optB88-vdW gives the (110) surface of NaS2 in I-42d (10.3 Å film) an electron affinity of 3.6 eV.

DFT (LDA) gives rhombohedral CdPbTe2(11-20) in R-3m, no. 166 (9.0 Å film) an electron affinity of 4.5 eV.

PBE+D3(BJ) predicts that a two-dimensional crystal of monoclinic MoS5TeW2 in Cm, no. 8 (2 layers) (remark: doubtful) has an electron affinity of 4.6 eV.

DFT-PBE predicts that trigonal LaO3Y(11-20) in P3m1, no. 156 (7.6 Å film) has an electron affinity of 1.4 eV.